DFT results

formula; space group; system; method; remark; DOS within ~0.4 eV of EF [states/eV per atom]
SnAu₂Ba; #194; Cu_Au, doped with 6.25% copper; r2SCAN+SOC; -; 0.448
ZnIr₂Sc₄; #12; -; DFT (PBEsol); -; 0.695
SnZn₅Ca₃Li₃; #44; -; DFT (PBEsol); -; 0.492
PtPdGe; #119; -; DFT-LDA; -; 0.313
Pd₃Ca₂Sb₄; #139; Sb_Pd× (site 3 of 3), supercell size: 36 atoms; TASK; -; 0.341
Pd₁₂ScLa₃; #123; Laᵢ×, supercell size: 32 atoms; DFT (PBEsol); -; 0.282
Ge₂Si₁₃C; #8; V_Si× (site 10 of 13), supercell size: 32 atoms; DFT (r2SCAN); doubtful: a label or description may not fit the structure that was computed; 0.155
GaMo₄GeC₂; #187; Si_Ge, 1 of 4 replaced; DFT (PBEsol); -; 0.562
NiPS; #29; -; BEEF-vdW; -; 0.576
InAu₃Sc₂; #164; V_Sc× (next to 8 Au and 6 In), supercell size: 36 atoms; hybrid DFT (HSE06); -; 0.409
Ga₃InN₃As; #8; P_N (next to 3 Ga and 1 In), 1 of 12 replaced; DFT-LDA; -; 0.079
Hf₅Ge₃; #193; Al_Ge, 1 of 12 replaced; N12; -; 0.511